{"compound": "Ba3InO", "space_group": "Pm-3m", "method": "PBEsol", "νH": 0.292}
{"compound": "FrSnAs", "space_group": "P63mc", "system": "(10-10) surface, 3.7 Å film", "method": "HISS+SOC", "VBM depth below vacuum [eV]": 3.88}
{"compound": "(0001)-oriented hexagonal Co3PtNi3 surface", "space_group": "P63/m", "system": "slab thickness = 10.2 Å", "method": "PBEsol", "WF [eV]": 5.23}
{"compound": "(10-10)-oriented hexagonal Sr2Cu3Al6 surface", "space_group": "P-62m", "system": "slab thickness = 6.7 Å", "method": "PBEsol", "remark": "doubtful", "average DOS within approximately ±0.2 eV of the Fermi level [states/eV per atom]": 0.404}